First-principles data

monoclinic Zr2CoSi2 (zirconium cobalt silicide) (C2/m); DFT-r2SCAN; ρ: 6.18 g/cm³; energy relative to competing phases: -7 meV/atom; cohesive energy: 5.98 eV/atom; DOS at the Fermi level: 0.37 per eV per atom
orthorhombic As1 Hg1 Na1 O4 (Cmcm); DFT-r2SCAN; ρ: 6.24 g/cm³; energy relative to competing phases: -24 meV/atom; cohesive energy: 3.58 eV/atom
orthorhombic Ba-Sn-Bi compound Ba2Sn2Bi (Cmmm); DFT-r2SCAN; ρ: 6.47 g/cm³; energy relative to competing phases: 45 meV/atom; cohesive energy: 3.39 eV/atom; DOS at the Fermi level: 0.32 per eV per atom
triclinic S3 Sb16 Se21 (P-1); r2SCAN+rVV10; ρ: 5.58 g/cm³; energy relative to competing phases: 2 meV/atom; cohesive energy: 3.06 eV/atom
rhombohedral Rb2Sr3I8 (rubidium strontium iodide) (R-3m); DFT-r2SCAN; ρ: 3.50 g/cm³; energy relative to competing phases: 10 meV/atom; cohesive energy: 3.19 eV/atom
trigonal Mn-Fe-Ga compound MnFe4Ga (P3m1); DFT-r2SCAN; ρ: 8.00 g/cm³; energy relative to competing phases: 111 meV/atom; cohesive energy: 4.11 eV/atom; DOS at the Fermi level: 0.50 per eV per atom
PbRuF6 (P-1); DFT-r2SCAN; ρ: 5.66 g/cm³; energy relative to competing phases: 14 meV/atom; cohesive energy: 4.02 eV/atom
NaMgAs (P4/nmm); DFT-r2SCAN; ρ: 2.96 g/cm³; energy relative to competing phases: -96 meV/atom; cohesive energy: 2.68 eV/atom
tetragonal HfZr4C4 (hafnium zirconium carbide) (I4/m); DFT-r2SCAN; ρ: 7.54 g/cm³; energy relative to competing phases: 36 meV/atom; cohesive energy: 7.56 eV/atom; DOS at the Fermi level: 0.24 per eV per atom
monoclinic iron(II) oxide (C2/c); r2SCAN+U+rVV10; ρ: 5.86 g/cm³; energy relative to competing phases: 2 meV/atom [expt.: FeO (wüstite, Fm-3m): density = 5.7 g/cm³]
pyrochlore Ho2V2O7; DFT-r2SCAN; ρ: 7.32 g/cm³; energy relative to competing phases: 50 meV/atom
α-aluminum oxyhydroxide; DFT-r2SCAN; ρ: 3.38 g/cm³; energy relative to competing phases: -21 meV/atom; cohesive energy: 5.40 eV/atom [expt.: density = 3.44 g/cm³ (diaspore, single crystal)]
YRh4Ge6 (I-42m); DFT-r2SCAN; ρ: 8.10 g/cm³; energy relative to competing phases: 33 meV/atom; cohesive energy: 5.07 eV/atom; DOS at the Fermi level: 0.30 per eV per atom
BiSc6Te4 (Cmcm); DFT-r2SCAN; ρ: 5.72 g/cm³; energy relative to competing phases: 93 meV/atom; cohesive energy: 4.28 eV/atom; DOS at the Fermi level: 0.51 per eV per atom
tetragonal B2 Cr5 Ge1 (I4/mcm); DFT-PBEsol; ρ: 7.27 g/cm³; energy relative to competing phases: 66 meV/atom; DOS at the Fermi level: 1.00 per eV per atom
NaCu3Ru4O12 (Im-3); DFT-r2SCAN; ρ: 6.69 g/cm³; energy relative to competing phases: -6 meV/atom; cohesive energy: 4.73 eV/atom; DOS at the Fermi level: 0.25 per eV per atom
monoclinic As1 Rb2 S3 (P21/c); DFT-r2SCAN; ρ: 2.64 g/cm³; energy relative to competing phases: 70 meV/atom; cohesive energy: 3.10 eV/atom
hexagonal MgNb2B6 (magnesium niobium boride) (P6/mmm); DFT-r2SCAN; ρ: 5.41 g/cm³; energy relative to competing phases: 32 meV/atom; cohesive energy: 6.34 eV/atom; DOS at the Fermi level: 0.29 per eV per atom
cubic Cs2ZnTe (cesium zinc telluride) (Fm-3m); r2SCAN+rVV10; ρ: 4.39 g/cm³; energy relative to competing phases: 284 meV/atom; cohesive energy: 2.09 eV/atom
rhombohedral TiNb5C4 (titanium niobium carbide) (R-3m); DFT-r2SCAN; ρ: 7.29 g/cm³; energy relative to competing phases: 1 meV/atom; cohesive energy: 7.43 eV/atom; DOS at the Fermi level: 0.35 per eV per atom
BaIn2Te2S2 (F222); r2SCAN+rVV10; ρ: 4.89 g/cm³; energy relative to competing phases: 79 meV/atom; cohesive energy: 3.74 eV/atom
rhombohedral Ba3Pd7B2 (barium palladium boride) (R-3m); DFT-r2SCAN; ρ: 8.70 g/cm³; energy relative to competing phases: 47 meV/atom; cohesive energy: 4.47 eV/atom; DOS at the Fermi level: 0.26 per eV per atom
tetragonal Mg-Ti-Ni compound MgTiNi (P4/nmm); DFT-r2SCAN; ρ: 4.62 g/cm³; energy relative to competing phases: 42 meV/atom; cohesive energy: 3.91 eV/atom; DOS at the Fermi level: 0.86 per eV per atom
Mg6SeS5 (C2/m); DFT-r2SCAN; ρ: 2.95 g/cm³; energy relative to competing phases: 9 meV/atom; cohesive energy: 3.93 eV/atom